ωB97M-V/SMD//B3LYP-D4 gives Si–H bond scission by HCl(aq) in the SiH(SiH3)2–H cluster model of Si (reactants plus 3 explicit H2O, preformed etchant complex conc. 1 M, direct non-adduct route) (remark: this method missed its lab check; the change with temperature is unreliable) a Gibbs energy barrier at 80 °C (largest rise from the reactants or any minimum reached first) of 114.2 kJ/mol and a log10 of the Eyring rate per bond in s⁻¹ (80 °C, 1 mol/L of preassociated etchant) of -4.0.

ωB97M-V/SMD//B3LYP-D4 predicts that the aqueous cleavage of the Zn-O bond of Zn(OH)(H2O)2-OZn(OH)(H2O)2 (a cluster model of an oxide of In, Ga, Zn or Sn, such as IGZO or ITO) by HF2⁻ with NH4⁺ (extra explicit H2O: 3, etchant: 1 mol/L, preassociated, pathway: metal binds incoming ligand first) (remark: this method missed its lab check; the change with temperature is unreliable; the metal has fewer neighbors than in many solids, so may react far more easily than its film; the metal may hold too few waters; ωB97M-V's barriers on metals are below measured ones; forms with a further bridge, which can be much lower, were left out) has a Gibbs energy barrier at 80 °C (largest rise from the reactants or any minimum reached first, even off the path) of 38.6 kJ/mol and a log10 of the Eyring rate per bond in s⁻¹ (80 °C, 1 mol/L of preassociated etchant) of 7.2.

ωB97M-V/SMD//B3LYP-D4 gives the aqueous cleavage of the Hf-O bond of Hf(OH)3-OTi(OH)3 (a cluster model of doped or mixed HfO2) by H2O2 (keeping its O-O bond) (3 additional explicit waters, etchant concentration 1 mol/L, via initial coordination of the entering group to the metal) (remark: this method missed its lab check; the change with temperature is unreliable; the metal has fewer neighbors than in many solids, so may react far more easily than its film; the metal may hold too few waters; ωB97M-V's barriers on metals are below measured ones; forms with a further bridge, which can be much lower, were left out) a Gibbs energy barrier at 80 °C (largest rise from the reactants or any minimum reached first, even off the path) of 78.2 kJ/mol and a log10 of the Eyring rate per bond in s⁻¹ (80 °C, 1 mol/L of etchant) of 1.3.

ωB97M-V/SMD//B3LYP-D4 gives the aqueous oxidation of the Si-Si bond of SiF-Si at a corner of a ten-atom cage cut from silicon and capped with H, as on a (111) face (a cluster model of silicon) by H2O2 (stepwise oxidation mechanism, 3 additional explicit waters, etchant concentration 1 mol/L) (remark: this method missed its lab check; the change with temperature is unreliable) a Gibbs energy barrier at 80 °C (largest rise from the reactants or any minimum reached first) of 99.1 kJ/mol and a log10 of the Eyring rate per bond in s⁻¹ (80 °C, 1 mol/L of etchant) of -1.8.

ωB97M-V/SMD//B3LYP-D4 gives the aqueous cleavage of the Si-O bond of C8H24O4Si4 (SMILES C[Si]1(C)O[Si](C)(C)O[Si:1](C)(C)[O:2][Si](C)(C)O1, between its mapped atoms) by acid hydrolysis with H3O⁺ (3 further explicit waters, etchant at 1 mol/L, associative path) (remark: this method missed its lab check; the change with temperature is unreliable; probably too high, as the hydronium must stay beside the bond) a Gibbs energy barrier at 80 °C (largest rise from the reactants or any minimum reached first) of 107.4 kJ/mol, a log10 of the Eyring rate per bond in s⁻¹ (80 °C, 1 mol/L of etchant) of -3.0, a Gibbs energy barrier at 160 °C (largest rise from the reactants or any minimum reached first) of 124.4 kJ/mol and a log10 of the Eyring rate per bond in s⁻¹ (160 °C, 1 mol/L of etchant) of -2.1.

ωB97M-V/SMD//B3LYP-D4 gives the aqueous cleavage of the Hf-O bond of Hf(OH)3-OZr(OH)3 (a cluster model of doped or mixed HfO2) by HF (3 additional explicit waters, etchant concentration 1 mol/L, via initial coordination of the entering group to the metal) (remark: this method missed its lab check; the change with temperature is unreliable; the metal has fewer neighbors than in many solids, so may react far more easily than its film; the metal may hold too few waters; ωB97M-V's barriers on metals are below measured ones; forms with a further bridge, which can be much lower, were left out) a Gibbs energy barrier at 80 °C (largest rise from the reactants or any minimum reached first) of 80.2 kJ/mol and a log10 of the Eyring rate per bond in s⁻¹ (80 °C, 1 mol/L of etchant) of 1.0.

ωB97M-V/SMD//B3LYP-D4 predicts that the aqueous cleavage of the Ge-H bond of Ge(GeH3)2F-H (a cluster model of germanium) by water (3 further explicit waters, in pure water, associative path) (remark: this method missed its lab check; the change with temperature is unreliable; ωB97M-V's barriers for Ge and SiGe are far above those from measured etch rates) has a Gibbs energy barrier at 80 °C (largest rise from the reactants or any minimum reached first) of 150.3 kJ/mol, a log10 of the Eyring rate per bond in s⁻¹ (80 °C, in pure water) of -9.4, a Gibbs energy barrier at 160 °C (largest rise from the reactants or any minimum reached first) of 164.5 kJ/mol and a log10 of the Eyring rate per bond in s⁻¹ (160 °C, in pure water) of -6.9.

ωB97M-V/SMD//B3LYP-D4 predicts that neutral Si–Ge bond hydrolysis in SiH2(GeH3)–GeH3 (SiGe cluster model) in water (+3 explicit H2O, pure H2O, associative) (remark: this method missed its lab check; the change with temperature is unreliable; ωB97M-V's barriers for Ge and SiGe are far above those from measured etch rates) has a Gibbs energy barrier at 80 °C (largest rise from the reactants or any minimum reached first) of 124.1 kJ/mol, a log10 of the Eyring rate per bond in s⁻¹ (80 °C, in pure water) of -5.5, a Gibbs energy barrier at 160 °C (largest rise from the reactants or any minimum reached first) of 137.2 kJ/mol and a log10 of the Eyring rate per bond in s⁻¹ (160 °C, in pure water) of -3.6.

ωB97M-V/SMD//B3LYP-D4 gives the aqueous cleavage of the Si-Sn bond of SiH2(OH)-SnH3 (a cluster model of SiGeSn) by water (3 further explicit waters, in pure water, direct path with no adduct) (remark: this method missed its lab check; the change with temperature is unreliable) a Gibbs energy barrier at 80 °C (largest rise from the reactants or any minimum reached first) of 64.5 kJ/mol, a log10 of the Eyring rate per bond in s⁻¹ (80 °C, in pure water) of 3.3, a Gibbs energy barrier at 160 °C (largest rise from the reactants or any minimum reached first) of 77.2 kJ/mol and a log10 of the Eyring rate per bond in s⁻¹ (160 °C, in pure water) of 3.6.

ωB97M-V/SMD//B3LYP-D4 gives the aqueous oxidation of the Si-Si bond of SiH(OSiH3)(SiH3)-SiH3 (a cluster model of silicon's native oxide) by H2O2 (stepwise oxidation mechanism, 3 additional explicit waters, etchant concentration 1 mol/L) (remark: this method missed its lab check; the change with temperature is unreliable) a Gibbs energy barrier at 80 °C (largest rise from the reactants or any minimum reached first) of 105.6 kJ/mol and a log10 of the Eyring rate per bond in s⁻¹ (80 °C, 1 mol/L of etchant) of -2.7.

ωB97M-V/SMD//B3LYP-D4 gives the reaction Si(SiH3)2(OH)-SiH3 + HF (Si-Si cleavage, aqueous, Si cluster model) (associative pathway, 6 additional explicit waters, etchant concentration 1 mol/L) (remark: this method missed its lab check; the change with temperature is unreliable) a Gibbs energy barrier at 80 °C (largest rise from the reactants or any minimum reached first) of 104.4 kJ/mol and a log10 of the Eyring rate per bond in s⁻¹ (80 °C, 1 mol/L of etchant) of -2.6.

ωB97M-V/SMD//B3LYP-D4 gives the aqueous cleavage of the Si-O bond of Si(OH)-O at a bridgehead of the cage Si(OSiH2O)3SiH (a cluster model of SiO2) by acid hydrolysis with H3O⁺ (associative pathway, 3 additional explicit waters, etchant concentration 1 mol/L) (remark: this method missed its lab check; the change with temperature is unreliable; probably too high, as the hydronium must stay beside the bond) a Gibbs energy barrier at 80 °C (largest rise from the reactants or any minimum reached first) of 105.2 kJ/mol, a log10 of the Eyring rate per bond in s⁻¹ (80 °C, 1 mol/L of etchant) of -2.7, a Gibbs energy barrier at 160 °C (largest rise from the reactants or any minimum reached first) of 122.9 kJ/mol and a log10 of the Eyring rate per bond in s⁻¹ (160 °C, 1 mol/L of etchant) of -1.9.

ωB97M-V/SMD//B3LYP-D4 predicts that the aqueous cleavage of the Si-N bond of Si(NH2)F2-NHSiH3 (a cluster model of silicon nitride) by water (helped by H3PO4) (3 further explicit waters, etchant at 1 mol/L, associative path) (remark: this method missed its lab check; the change with temperature is unreliable; probably overstates the barrier, as another protonated group would leave first; ωB97M-V's Si-N barriers are far below those from measured etch rates) has a Gibbs energy barrier at 80 °C (largest rise from the reactants or any minimum reached first) of 61.7 kJ/mol, a log10 of the Eyring rate per bond in s⁻¹ (80 °C, 1 mol/L of etchant) of 3.7, a Gibbs energy barrier at 160 °C (largest rise from the reactants or any minimum reached first) of 68.3 kJ/mol and a log10 of the Eyring rate per bond in s⁻¹ (160 °C, 1 mol/L of etchant) of 4.7.

ωB97M-V/SMD//B3LYP-D4 predicts that the aqueous cleavage of the Si-C bond of Si(OH)F2-CH2SiH3 (a cluster model of SiC or SiCO) by HF (3 further explicit waters, etchant at 1 mol/L, associative path) (remark: this method missed its lab check; the change with temperature is unreliable) has a Gibbs energy barrier at 80 °C (largest rise from the reactants or any minimum reached first) of 156.1 kJ/mol and a log10 of the Eyring rate per bond in s⁻¹ (80 °C, 1 mol/L of etchant) of -10.2.

ωB97M-V/SMD//B3LYP-D4 gives the reaction of the F⁻ anion with GeH3–SnH3 (model compound for GeSn) that cleaves the Ge–Sn linkage in water (3 additional explicit water molecules, 1 M etchant, direct pathway without adduct formation) (remark: this method missed its lab check; the change with temperature is unreliable) a Gibbs energy barrier at 80 °C (largest rise from the reactants or any minimum reached first) of 154.5 kJ/mol and a log10 of the Eyring rate per bond in s⁻¹ (80 °C, 1 mol/L of etchant) of -10.0.

ωB97M-V/SMD//B3LYP-D4 predicts that the oxidative reaction of H2O2 with the Si–H bond of Si(GeH3)(SiH3)2–H (a molecular model of SiGe) in aqueous medium (3 additional explicit water molecules, 1 M etchant, single-step oxidation) (remark: this method missed its lab check; the change with temperature is unreliable; B3LYP-D4 and ωB97M-V disagree, so the saddle may be misplaced; probably too high, as this functional overestimates saddles with a long O-O bond) has a Gibbs energy barrier at 80 °C (largest rise from the reactants or any minimum reached first) of 190.6 kJ/mol and a log10 of the Eyring rate per bond in s⁻¹ (80 °C, 1 mol/L of etchant) of -15.3.